bare Ru(0001), tricarbonyl(trimethylenemethane)ruthenium adsorbed on a full inhibitor layer of butylsilane (bound by SiH3(nBu) → SiC4H10* + H2; 6.3 per nm²), 1.57 nm² cell, gas at 10 Pa | transition-state theory on optB88-vdW//r2SCAN+rVV10 (remark: not checked against measurements; the reference layer relaxed to a lower form; with estimated vibrations) | log10 of the equilibrium fractional coverage by the intact molecule at 250 °C, ignoring reactions: -9.7
bare Cu(111) surface, reaction Si2Cl6 → Si(SiCl3)Cl2* + Cl* at a full inhibitor layer of aniline (bound by aniline → C6H6N* + ½ H2; 5.4 per nm²), lateral cell area 1.48 nm², under 10 Pa of gas | transition-state theory on rev-vdW-DF2//r2SCAN+rVV10 (remark: not checked against measurements; a surface atom is drawn up, over an unknown barrier; from a constrained structure, not a true saddle; its electronic state is in doubt; with estimated vibrations) | log k (base 10, k in s⁻¹) for the surface reaction from the adsorbed state at 400 °C: -8.8
amorphous HfO2 surface bearing 6.7 OH groups per nm², Hf(NO3)4 adsorbed on a full inhibitor layer of acetic acid (bound by AcOH + OH* → C2H3O2* + H2O; 6.7 per nm²), less one molecule per cell,, surface cell area 1.19 nm² | ωB97M-V//r2SCAN+rVV10 (remark: not checked against measurements; includes a rearrangement of the surface; one patch of a glass that a learned potential made) | molecular adsorption energy (negative if bound): -1.70 eV
methylated a-SiO2 (SiOCH model) with 2.8 Si-CH3 and 1.4 OH per nm², reaction O-H* + Co(iPr-amd)2 → O-Co(iPr-amd)* + HiPr-amd (Co(iPr-amd)2 = bis(N,N'-diisopropylacetamidinato)cobalt), lateral cell area 1.45 nm², under 10 Pa of gas | transition-state theory on HSE06-D3(BJ)//r2SCAN+rVV10 (remark: r2SCAN+rVV10 missed its lab check on sticking probabilities; one patch of a glass that a learned potential made; the slab may have a lower form) | Arrhenius activation energy E_a with the adsorbed state as initial state, T = 250 °C: 0.15 eV | log k (base 10, k in s⁻¹) for the surface reaction from the adsorbed state at 250 °C: 10.3 | log10 of the reverse rate constant in s⁻¹ at 250 °C: 6.8 | log10 of the reaction probability per surface collision at 250 °C: -0.1
bare Mo(110) surface, reaction MoF6 → MoF4* + F* + F* at a full inhibitor layer of pyridine (bound by pyridine → C5H4N* + ½ H2; 4.6 per nm²), less one molecule per cell,, surface cell area 1.54 nm² | r2SCAN+rVV10 (remark: an unconfirmed saddle; the inhibitors move aside, over an unknown barrier) | shortest of the 3 reacting Mo–F distances at the transition state: 2.15 Å | transition-state Mo···F separation, maximum of 3 reacting pairs: 2.86 Å | r‡(Mo–Mo) of the reacting pair: 3.23 Å
bare W(110) surface, H2O adsorbed on a full inhibitor layer of methanethiol (bound by MeSH → CH3S* + ½ H2; 8.1 per nm²), lateral cell area 1.48 nm², under 10 Pa of gas | transition-state theory on rev-vdW-DF2//r2SCAN+rVV10 (remark: r2SCAN+rVV10 missed its lab check on layers' densities and losses) | log10 of the equilibrium fractional coverage by the intact molecule at 250 °C, ignoring reactions: -9.1
clean TiN(100) surface, reaction [C8H17S]* + Mo(CO)6 → [C8H17S]Mo(CO)5* + CO at a full inhibitor layer of 1-octanethiol (bound by OctSH → C8H17S* + ½ H2; 5.6 per nm²), less one molecule per cell,, lateral cell area 1.78 nm², under 10 Pa of gas | transition-state theory on optB88-vdW//r2SCAN+rVV10 (remark: not checked against measurements; from a constrained structure, not a true saddle; its electronic state is in doubt; the reference layer relaxed to a lower form; with estimated vibrations) | Arrhenius activation energy E_a with the adsorbed state as initial state, T = 250 °C: 3.29 eV | log k (base 10, k in s⁻¹) for the surface reaction from the adsorbed state at 250 °C: -21.1
hydroxylated hexagonal La2O3(0001), with 10.0 OH per nm², reaction Ru(tmm)(CO)3 → RuC7H6O3* (in which the surface's O-H bond parts; Ru(tmm)(CO)3 = tricarbonyl(trimethylenemethane)ruthenium) at a full inhibitor layer of butanethiol (bound by BuSH + OH* → C4H9S* + H2O; 5.8 per nm²), 1.20 nm² cell, gas at 10 Pa | transition-state theory on HSE06-D3(BJ)//r2SCAN+rVV10 (remark: not checked against measurements; from a constrained structure, not a true saddle; the slab has a lower form; the surface has many forms, and lower ones may exist; with estimated vibrations) | Arrhenius activation energy E_a with the adsorbed state as initial state, T = 250 °C: 5.67 eV | log k (base 10, k in s⁻¹) for the surface reaction from the adsorbed state at 250 °C: -42.3 | log10 of the reaction probability per surface collision at 250 °C: -57.8
pristine amorphous Al2O3, reaction Mo(PhEt)2 → Mo(PhEt)* + PhEt (Mo(PhEt)2 = bis(ethylbenzene)molybdenum), surface cell area 1.11 nm² | rev-vdW-DF2//r2SCAN+rVV10 (remark: not checked against measurements; one patch of a glass that a learned potential made) | reaction energy from the separated reactants to the separated products: 0.08 eV